Computed values

When a surface O atom (bonded to 4 La; 0.9 Å below the adsorbate-free surface's top heavy atom) beside reacted SiCl4 (split into Cl3Si (on La and O) and Cl (on La)) on bare hexagonal La2O3(0001) surface (adsorbate coverage of 0.83 per nm²) is calculated with r2SCAN on r2SCAN+rVV10 geometries (remark: other products may be lower), the ground-state Bader charge of O is -1.36 e.
We ran r2SCAN on r2SCAN+rVV10 geometries on an O atom (in C2CoNO3; bonded to N) of the adsorbed product of the step Co(CO)3(NO) → Co(CO)2(NO)* + CO on HfO2(-111) (monoclinic, hydroxylated, 2.3 terminal OH nm⁻² + 2.3 bridging OH nm⁻²) (adsorbate coverage of 0.76 per nm²) (remark: the product may have lower forms) and found that its ground-state Bader charge of O is -0.45 e.
When Ga on Al's site next to Mg on Al's site in alpha-Al2O3 (space group R-3c) (charge -1) is calculated with r²SCAN, the q_Bader(O) averaged over 2 atoms 1.4 Å from the defect center is -1.56 e, the net Bader charge of one oxygen atom located 2.3 Å from the center of the defect, for the lower-valued of 2 kinds of site there is -1.67 e, the Bader charge of one O atom 2.3 Å from the defect center (higher value of the 2 types at that distance) is -1.61 e, the net Bader charge of one oxygen atom located 2.6 Å from the center of the defect, for the lower-valued of 2 kinds of site there is -1.66 e, the Bader charge of one O atom 2.6 Å from the defect center (higher value of the 2 types at that distance) is -1.58 e and the Bader effective charge of an individual Al atom at a distance of 2.7 Å from the defect center is 2.52 e.
We ran r²SCAN on a nearest-neighbor Sn_Si–Na_i pair in α-quartz SiO2 (charge state +1) and found that its Bader effective charge of an individual O atom at a distance of 1.3 Å from the defect center is -1.47 e, its Bader effective charge of an individual O atom at a distance of 2.2 Å from the defect center is -1.45 e, its Bader effective charge of an individual O atom at a distance of 2.4 Å from the defect center is -1.43 e, its Bader effective charge of an individual O atom at a distance of 2.6 Å from the defect center is -1.64 e, its Bader effective charge of an individual Si atom at a distance of 2.6 Å from the defect center is 3.25 e and its Bader effective charge of an individual O atom at a distance of 2.9 Å from the defect center is -1.64 e.